DFT results

rev-vdW-DF2 run on atomic O adsorbed on Ru(0001) precovered with 5.0 O per nm², 1.59 nm² cell finished: d(O_ads–Ru_surf), shortest = 1.98 Å